Calculated properties

Ti substituting for Ag (Ti_Ag) in α-silver gallium oxide (1 in 7) was studied in DFT-PBEsol (remark: doubtful: the moment doesn't fit the electron count, so bands are partly filled on this k-mesh), where its total magnetization of the cell equals 2.251 Bohr magnetons and its maximum site-projected spin moment equals 1.251 Bohr magnetons.

Within DFT (LDA), As substituting for Se (As_Se) (site 1 of 3) in Rb2Sb2SSe3 [P1, #1] (1 in 12) is found to have a total magnetization of the cell of 1 Bohr magnetons and a maximum site-projected spin moment of 0.464 Bohr magnetons.

Within DFT-PBEsol, a neutral P-site vacancy (V_P) in Ba2Ca2PBiO [I4mm, #107] (35-atom cell) (remark: doubtful) is found to have a total magnetization of the cell of 0.500 Bohr magnetons and a maximum site-projected spin moment of 0.015 Bohr magnetons.

Mn substituting for Te (Mn_Te) in h-gallium telluride (1 in 16) was studied in DFT (LDA), where its total magnetization of the cell equals 3 Bohr magnetons and its maximum site-projected spin moment equals 3.695 Bohr magnetons.

A neutral Ge-site vacancy (V_Ge) (next to 1 C) in Ge4Si3C3 [Cm, #8] (30-atom cell) was studied in DFT-PBEsol (remark: doubtful), where its total magnetization of the cell equals 0.221 Bohr magnetons and its maximum site-projected spin moment equals 0.034 Bohr magnetons.

Within r2SCAN+rVV10, Nb substituting for Ta (Nb_Ta) in copper(II) tantalate [Imm2, #44] (1 in 8) is found to have a total magnetization of the cell of 4 Bohr magnetons and a maximum site-projected spin moment of 0.671 Bohr magnetons.

Ge substituting for P (site 1 of 3) in Ga2Al3P5 [I-4m2] (1 in 25) was studied in hybrid DFT (HSE06) (remark: doubtful), where its total magnetization of the cell equals 1 Bohr magnetons.

Within hybrid DFT (HSE06), Zr substituting for Nb (Zr_Nb) in Cr2TaNbC4 [R-3m, #166] (1 in 4) (remark: doubtful: the cells may differ in a second way, such as a distortion that only some of them made, so their differences needn't come from the stated change) is found to have a total magnetization of the cell of 20.81 Bohr magnetons.

Within r2SCAN+rVV10, Ni substituting for Ga (Ni_Ga) in Ga2Se2Te [I41md, #109] (1 in 16) (remark: doubtful: the moment doesn't fit the electron count, so bands are partly filled on this k-mesh) is found to have a total magnetization of the cell of 1.25 Bohr magnetons and a maximum site-projected spin moment of 1.185 Bohr magnetons.

Within HLE16, a neutral In vacancy (site 2 of 4) in In4Ga2P5As [Pm] (24-atom cell) (remark: doubtful) is found to have a total magnetization of the cell of 1.068 Bohr magnetons and a maximum site-projected spin moment of 0.242 Bohr magnetons.

Cd substituting for Si in C40 CrSi2 [P6222] (16.7% Cd) was studied in DFT (LDA) (remark: doubtful: the moment doesn't fit the electron count, so bands are partly filled on this k-mesh), where its total magnetization of the cell equals 0.778 Bohr magnetons and its maximum site-projected spin moment equals 0.385 Bohr magnetons.

A neutral Ce vacancy in ceria (CeO2) [Fm-3m] (48-atom cell) was studied in DFT-PBEsol, where its total magnetization of the cell equals 4 Bohr magnetons and its maximum site-projected spin moment equals 0.357 Bohr magnetons.

Within DFT-PBEsol, a neutral Mg vacancy in MgZn2S2Te [P3m1] (54-atom cell) (remark: doubtful) is found to have a total magnetization of the cell of 0.326 Bohr magnetons and a maximum site-projected spin moment of 0.022 Bohr magnetons.

Sc substituting for Ba (12-fold site) in Ba2Nb2O7 [P21] (1 in 8) was studied in RS-DDH (remark: doubtful), where its total magnetization of the cell equals 0.000 Bohr magnetons and its maximum site-projected spin moment equals 0.000 Bohr magnetons.

A neutral Si-site vacancy (V_Si) in SnGe2SiO8 [P2/m, #10] (48-atom cell) was studied in DFT (r2SCAN), where its total magnetization of the cell equals 4 Bohr magnetons and its maximum site-projected spin moment equals 0.650 Bohr magnetons.

Within WC, Li substituting for Cu (Li_Cu) (site 2 of 5) in NiAg2Cu5 [R3m, #160] (5% Li) (remark: doubtful) is found to have a total magnetization of the cell of 0.780 Bohr magnetons.

Within PBEsol+D3(BJ), Na substituting for Ba in Ba2CaS3 [P-3m1] (1 in 8) (remark: doubtful: the moment doesn't fit the electron count, so bands are partly filled on this k-mesh) is found to have a total magnetization of the cell of 0.665 Bohr magnetons and a maximum site-projected spin moment of 0.043 Bohr magnetons.

Within mTASK, Co substituting for Si (Co_Si) (site 3 of 3) in HP2-silicon disulfide [P21/c, #14] (1 in 12) is found to have a total magnetization of the cell of 5 Bohr magnetons and a maximum site-projected spin moment of 2.812 Bohr magnetons.

Within TASK, a neutral interstitial Cu atom (Cu_i) in Zr6CoCl15 [Im-3m, #229] (44-atom cell) is found to have a total magnetization of the cell of 1.02 Bohr magnetons and a maximum site-projected spin moment of 0.463 Bohr magnetons.

Within DD-r2SCANH, Na substituting for Ca in KCaCl3 [Cmcm] (1 in 6) is found to have a total magnetization of the cell of 1 Bohr magnetons and a maximum site-projected spin moment of 0.187 Bohr magnetons.

Nb substituting for Si (Nb_Si) in akimotoite (magnesium metasilicate) [R-3, #148] (1 in 8) was studied in DFT-PBEsol, where its total magnetization of the cell equals 1 Bohr magnetons and its maximum site-projected spin moment equals 0.506 Bohr magnetons.

Within DFT (LDA), Co substituting for Ga in rock-salt GaN [Fm-3m] (25% Co) (remark: doubtful: the moment doesn't fit the electron count, so bands are partly filled on this k-mesh) is found to have a total magnetization of the cell of 0.863 Bohr magnetons and a maximum site-projected spin moment of 0.843 Bohr magnetons.

Within SCAN+rVV10, Cl substituting for O (Cl_O) (2-fold site) in alpha-uranium(VI) oxide [P-3m1, #164] (1 in 27) is found to have a total magnetization of the cell of 1 Bohr magnetons and a maximum site-projected spin moment of 0.393 Bohr magnetons.

S substituting for O (site 3 of 4) in Bi2Fe4O9 [Pbam] (1 in 18) was studied in r2SCAN+rVV10 (remark: not the ground state), where its total magnetization of the cell equals 40 Bohr magnetons and its maximum site-projected spin moment equals 4.071 Bohr magnetons.

Within N12, Cl substituting for O (Cl_O) (site 6 of 6) in CaLaFeSnO6 [Pc, #7] (1 in 24) (remark: not the ground state) is found to have a total magnetization of the cell of 15 Bohr magnetons and a maximum site-projected spin moment of 3.799 Bohr magnetons.

A neutral Ga-site vacancy (V_Ga) (site 3 of 6) in InGa6P5As2 [R3m, #160] (42-atom cell) was studied in hybrid DFT (HSE06) (remark: doubtful), where its total magnetization of the cell equals 0.500 Bohr magnetons and its maximum site-projected spin moment equals 0.069 Bohr magnetons.

Ba substituting for La (Ba_La) in MgLa2SnO6 [R-3, #148] (1 in 6) was studied in DFT (r2SCAN), where its total magnetization of the cell equals 0.997 Bohr magnetons and its maximum site-projected spin moment equals 0.169 Bohr magnetons.

Al substituting for Mn (Al_Mn) (site 2 of 2) in alpha-manganese molybdate (12.5% Al) was studied in DFT-PBEsol (remark: not the ground state), where its total magnetization of the cell equals 34 Bohr magnetons and its maximum site-projected spin moment equals 4.032 Bohr magnetons.

Within LDA+U, Mn substituting for Nb (Mn_Nb) in tetragonal yttrium niobate (1 in 10) is found to have a total magnetization of the cell of 2.003 Bohr magnetons and a maximum site-projected spin moment of 1.856 Bohr magnetons.

Cd substituting for Ga (Cd_Ga) in Ba2InGaO5 [Ima2, #46] (1 in 4) was studied in vdW-DF2 (remark: doubtful: the moment doesn't fit the electron count, so bands are partly filled on this k-mesh), where its total magnetization of the cell equals 0.778 Bohr magnetons and its maximum site-projected spin moment equals 0.113 Bohr magnetons.

Within hybrid DFT (HSE06), a neutral Cr-site vacancy (V_Cr) (site 2 of 2) in Cr2NbMoN4 [P3m1, #156] (32-atom cell) (remark: doubtful: the cells may be in different spin or electronic states, so their differences needn't come from the stated change) is found to have a total magnetization of the cell of 6.212 Bohr magnetons.

Be substituting for Pd (Be_Pd) in L12 VPd3 (1 in 24) was studied in DFT-PBEsol (remark: doubtful), where its total magnetization of the cell equals 11.02 Bohr magnetons.